In2GaAs3 (space group I-4m2), in the unit cell of In2GaSb3 by DFT-PBEsol → mean distance to the nearest neighbour 2.747 Å, mean distance from the As site to its 4 nearest neighbours 2.767 Å
CsK2P (space group Fm-3m) by DFT (LDA) → computed smallest direct gap 0.990 eV